Calculations on the gas-phase dissociation TaMeCl3 → TaMeCl2 + Cl with PBE0-D3(BJ)//ωB97X-D3(BJ) (remark: not checked against measurements; a ground state's spin is unsure) yield a bond dissociation energy at 0 K of 4.62 eV.
With HSE06//r2SCAN+rVV10, we obtain for the removal of one surface atom as HfF4(g) on rearranged surface-fluorinated m-HfO2(-111) slab bearing F, with a further 2 F substituted for each of 4.6 O atoms per nm² (simulation cell with a 1.31 nm² cross-section parallel to the surface) (remark: not checked against measurements; a rebuilt layer, which a real surface needn't reach; an upper bound) a ΔE_rem (minimum over sites found, any ligands supplied by the surface) of 2.10 eV.
Calculations on the gas-phase ligand exchange Ni(CH2CHCH2)Cp + AlH3 → NiH(CH2CHCH2) + AlH2Cp with ωB97X-D3(BJ) yield an entropy of the singlet transition state for step 1 of 2 relative to the separated reactants at 298 K and 1 bar of -156.4 J/(mol K) and a zero-point correction to the barrier measured from the separated reactants for step 1 of 2 on the singlet pathway of 6.6 kJ mol⁻¹.
With transition-state theory on HSE06-D3(BJ)//r2SCAN+rVV10, we obtain for the reaction [C5H9O2]* + Ru(EtCp)2 → EtCp* + [C5H9O2]Ru(EtCp) (Ru(EtCp)2 = bis(ethylcyclopentadienyl)ruthenium) at a full inhibitor layer of pivalic acid (bound by tBuCOOH + NH2* → C5H9O2* + NH3; 3.4 per nm²), less one molecule per cell, on amorphous Si3N4 film surface with NH2 and NH site densities of 4.3 and 4.3 nm⁻², respectively (10 Pa gas pressure, 1.16 nm² cell) (remark: not checked against measurements; from a constrained structure, not a true saddle; its edge-sharing tetrahedra may be unusually reactive; one patch of a glass that a learned potential made; the slab has a lower form; with estimated vibrations) a base-10 logarithm of the unimolecular rate constant from the adsorbed state in s⁻¹ at 250 °C of -50.0.
With r2SCAN ΔSCF on r2SCAN+rVV10 geometries, we obtain for a C atom (in C4H9O; bonded to 2 H and 2 C; one of 2 alike) of reacted butanal (turned into C4H9O (with H from the slab, on Ru)) on H-covered Ru(0001) (θ = 1 ML, fcc sites) (θ = 0.99 nm⁻²) (remark: not checked against measurements; other products may be lower; the hole is probably overscreened in this small cell) a core-level C 1s binding-energy shift (relative to C bonded to 2 H and 2 C in gaseous butanal, 1.52 and 1.52 Å from its heavy neighbours, after adding the adsorbate-free surface's work function) of -1.24 eV and a final-state (screening) part of the C 1s shift (relative to C bonded to 2 H and 2 C in gaseous butanal, 1.52 and 1.52 Å from its heavy neighbours, after adding the adsorbate-free surface's work function) of -1.65 eV.
Calculations on tetrakis(dimethylamido)zirconium adsorbed on a full inhibitor layer of (dimethylamino)trimethylsilane (bound by SiMe3(NMe2) → SiC5H14N* + ½ H2; 2.0 per nm²) on bare W(110) slab (cell footprint 1.48 nm²) with r2SCAN+rVV10 (remark: not checked against measurements) yield an E_ads of the molecule (negative = bound) of -0.70 eV.
Calculations on the reaction O-H* + MoOF4 → O-MoF4(OH)* on TiN(111) covered by a complete O layer continuing the N sublattice, with H on one third of the O atoms (cell footprint 0.93 nm²) with optB88-vdW//r2SCAN+rVV10 (remark: r2SCAN+rVV10 missed its lab check on barriers; crowded by its periodic images; the adsorbed molecule is an ion) yield a transition-state energy relative to the adsorbed state of 0.45 eV.
With r2SCAN ΔSCF, we obtain for an In atom (neighbours O at 2.09, 2.14, 2.14, 2.18, 2.34 and 2.48 Å; nearest metal Zn at 2.98 Å) in amorphous ternary oxide containing indium and zinc in a mole ratio of 1 to 1 (pristine, quenched model 2) (remark: not checked against measurements; a learned potential made the glass) an In 3d core-level shift (CLS) from the mean In binding energy in the pristine film of -0.24 eV.
Calculations on the aqueous oxidation of the Si-Si bond of SiH(SiH3)2-SiH3 (a cluster model of silicon) by H2SO5 (3 further explicit waters, etchant at 1 mol/L, its parts already together, one-step oxidation) with r2SCAN-D4/SMD//B3LYP-D4 (remark: this method missed its lab check; the change with temperature is unreliable) yield a log₁₀(k_TST/s⁻¹) per bond (80 °C, [preassociated etchant] = 1 M) of -0.6 and a log₁₀(k_TST/s⁻¹) per bond (130 °C, [preassociated etchant] = 1 M) of 0.0.
With HSE06-D3(BJ)//r2SCAN+rVV10, we obtain for the reaction Li* + F* + HI(g) → Li vacancy + LiI(g) + HF(g) at a top Li atom (originally bonded to 5 F) on (100)-oriented LiF surface (simulation cell with a 1.18 nm² cross-section parallel to the surface) (remark: r2SCAN+rVV10 missed its lab check on which materials etch) an overall ΔE per removed atom of 3.64 eV.
Calculations on the reaction Ru(tmm)(CO)3 → Ru(tmm)(CO)2* + CO (Ru(tmm)(CO)3 = tricarbonyl(trimethylenemethane)ruthenium) at a full inhibitor layer of (3-aminopropyl)triethoxysilane (bound by APTES + H* → SiC7H18NO2* + C2H6O; 1.4 per nm²) on amorphous SiO2 with 4.1 OH per nm² (1.45 nm² cell, gas at 10 Pa) with transition-state theory on ωB97M-V//r2SCAN+rVV10 (remark: not checked against measurements; from a constrained structure, not a true saddle; one patch of a glass that a learned potential made; the slab has a lower form; with estimated vibrations) yield a base-10 logarithm of the unimolecular rate constant from the adsorbed state in s⁻¹ at 250 °C of -6.1.
With r2SCAN (VASP), we obtain for Zr on In's site at the coherent twin boundary on (111) in InP in F-43m (a rotation twin, charge +1, relative to its site in the bulk on the polar fault's lower-energy side) (remark: not checked against measurements; uncertain by about 0.005 eV from the potential step across the fault) a site energy at 1.3 Å from the fault center toward the anion face (hexagonal stacking) of -0.043 eV, a segregation energy in a cubic-stacked layer 2.1 Å from the fault centre towards the cation face of -0.030 eV, a relative defect energy ΔE at a cubic (k) site 4.7 Å from the fault mid-plane towards the anion-polar face of 0.007 eV and a segregation energy in a cubic-stacked layer 5.6 Å from the fault centre towards the cation face of 0.002 eV.